When CoNi8Ge7Te8O48 (P312) is calculated with r²SCAN+U, the modulus of rigidity is 82 GPa and the tensile modulus is 211 GPa. We ran r2SCAN on NaCuAl2S4 (Pc) and found that its modulus of rigidity is 22 GPa and its tensile modulus is 60 GPa. When ScCuSrS3 (Cmcm) is calculated with r2SCAN, the modulus of rigidity is 34 GPa and the tensile modulus is 88 GPa. We ran r²SCAN+rVV10 on rocksalt tin arsenide (Fm-3m) and found that its modulus of rigidity is 44 GPa and its tensile modulus is 111 GPa. We ran r2SCAN on UB6O12 (P-1) and found that its modulus of rigidity is 26 GPa and its tensile modulus is 62 GPa. We ran r2SCAN on barium hexatitanate (P-1) and found that its modulus of rigidity is 70 GPa and its tensile modulus is 180 GPa. We ran r2SCAN on Au4BaRb2 (R-3m) and found that its modulus of rigidity is 4 GPa and its tensile modulus is 11 GPa. We ran r2SCAN on Pt3Pd4Hf6Ge4As3 (R3) and found that its modulus of rigidity is 42 GPa and its tensile modulus is 114 GPa.